PbVO₃ (P4mm), FM by optB86b-vdW -> density of states N(E) averaged over approximately EF ± 0.4 eV 0.365 states/eV per atom, degree of spin polarisation around EF 93.42 %, largest atomic spin magnetic moment 0.948 μ_B
Ca₂AuN (Fm3̄m), under 7.5 GPa pressure by DFT (PBEsol) (remark: doubtful: the gap is so narrow that the bands may be inverted) -> direction-averaged hole mass mh (harmonic mean) 0.219 m0
AgIn (P3m1) by DFT (PBE) (remark: doubtful) -> density of states N(E) averaged over approximately EF ± 0.2 eV 0.324 states/eV per atom
Ni21Al2B6 (Fm-3m) by DFT (PBE) -> largest atomic spin magnetic moment 0.000 μ_B